8 ML WS₂ in the AbA BcB CaC AbA BcB CaC AbA BcB stacking arrangement (stacking listed bottom to top, anions in uppercase) was studied in LDA (remark: not checked against measurements), where its difference in mean electrostatic potential at the atomic sites (layer 2 minus layer 1, counted from the bottom) equals -66.6 mV, its difference in mean electrostatic potential at the atomic sites (layer 3 minus layer 2, counted from the bottom) equals -79.0 mV, its difference in mean electrostatic potential at the atomic sites (layer 4 minus layer 3, counted from the bottom) equals -79.2 mV, its difference in mean electrostatic potential at the atomic sites (layer 5 minus layer 4, counted from the bottom) equals -79.5 mV, its difference in mean electrostatic potential at the atomic sites (layer 6 minus layer 5, counted from the bottom) equals -79.4 mV and its difference in mean electrostatic potential at the atomic sites (layer 7 minus layer 6, counted from the bottom) equals -79.2 mV.
a 4-layer stack of H-MoTe2 in AbA BcB AbA BcB stacking (stacking listed bottom to top, anions in uppercase) was studied in rev-vdW-DF2 (remark: not checked against measurements), where its difference in mean electrostatic potential at the atomic sites (layer 2 minus layer 1, counted from the bottom) equals -43.3 mV, its difference in mean electrostatic potential at the atomic sites (layer 3 minus layer 2, counted from the bottom) equals 51.0 mV and its difference in mean electrostatic potential at the atomic sites (layer 4 minus layer 3, counted from the bottom) equals -62.6 mV.
Within optB86b-vdW, a 5-layer stack of MoS2 in AbA BaB CbC BaB AbA stacking (stacking listed bottom to top, anions in uppercase) (remark: not checked against measurements) is found to have a difference in mean electrostatic potential at the atomic sites (layer 2 minus layer 1, counted from the bottom) of 9.1 mV, a difference in mean electrostatic potential at the atomic sites (layer 3 minus layer 2, counted from the bottom) of 58.2 mV, a difference in mean electrostatic potential at the atomic sites (layer 4 minus layer 3, counted from the bottom) of -58.2 mV and a difference in mean electrostatic potential at the atomic sites (layer 5 minus layer 4, counted from the bottom) of -9.1 mV.
Within LDA, a 6-layer WSe₂ slab with the stacking sequence AbA BcB CaC AbA BcB CaC (stacking listed bottom to top, anions in uppercase) (remark: not checked against measurements) is found to have a difference in mean electrostatic potential at the atomic sites (layer 2 minus layer 1, counted from the bottom) of -52.4 mV, a difference in mean electrostatic potential at the atomic sites (layer 3 minus layer 2, counted from the bottom) of -65.9 mV, a difference in mean electrostatic potential at the atomic sites (layer 4 minus layer 3, counted from the bottom) of -65.4 mV, a difference in mean electrostatic potential at the atomic sites (layer 5 minus layer 4, counted from the bottom) of -65.5 mV and a difference in mean electrostatic potential at the atomic sites (layer 6 minus layer 5, counted from the bottom) of -78.3 mV.
Within HSE06 on r2SCAN+rVV10 geometries, a 4-layer stack of BN in Ab Ca Ab Bc stacking (stacking listed bottom to top, anions in uppercase) (remark: not checked against measurements) is found to have a difference in mean electrostatic potential at the atomic sites (layer 2 minus layer 1, counted from the bottom) of -87.0 mV, a difference in mean electrostatic potential at the atomic sites (layer 3 minus layer 2, counted from the bottom) of 113.3 mV and a difference in mean electrostatic potential at the atomic sites (layer 4 minus layer 3, counted from the bottom) of 91.1 mV.
Within rev-vdW-DF2, a 6-layer MoSe₂ slab with the stacking sequence AbA BcB CaC AbA BcB CaC (stacking listed bottom to top, anions in uppercase) (remark: not checked against measurements) is found to have a difference in mean electrostatic potential at the atomic sites (layer 2 minus layer 1, counted from the bottom) of -43.6 mV, a difference in mean electrostatic potential at the atomic sites (layer 3 minus layer 2, counted from the bottom) of -54.9 mV, a difference in mean electrostatic potential at the atomic sites (layer 4 minus layer 3, counted from the bottom) of -54.7 mV, a difference in mean electrostatic potential at the atomic sites (layer 5 minus layer 4, counted from the bottom) of -54.8 mV and a difference in mean electrostatic potential at the atomic sites (layer 6 minus layer 5, counted from the bottom) of -63.4 mV.
a 6-layer stack of InSe in AbbA BccB CaaC AbbA BccB CaaC stacking (stacking listed bottom to top, anions in uppercase) was studied in optB86b-vdW (remark: not checked against measurements), where its difference in mean electrostatic potential at the atomic sites (layer 2 minus layer 1, counted from the bottom) equals 12.9 mV, its difference in mean electrostatic potential at the atomic sites (layer 3 minus layer 2, counted from the bottom) equals -2.4 mV, its difference in mean electrostatic potential at the atomic sites (layer 4 minus layer 3, counted from the bottom) equals -5.3 mV, its difference in mean electrostatic potential at the atomic sites (layer 5 minus layer 4, counted from the bottom) equals -9.2 mV and its difference in mean electrostatic potential at the atomic sites (layer 6 minus layer 5, counted from the bottom) equals -28.0 mV.